When O vacancy with 2 added H atoms near the amorphous La2O3/amorphous SiO2 interface (1.6 Å into the amorphous SiO2 from interface 1) is calculated with r2SCAN meta-GGA (remark: one site in one model; the defect moves or rebonds away from this site; the passivant doesn't stay bonded at the defect; an unsure charge correction; its depth differs with its charge; not checked against measurements), the binding energy (positive if bound) relative to 2 separate atoms of interstitial H 3.5 Å into the amorphous SiO2 (Fermi level at the VBM of amorphous La2O3) is 1.46 eV.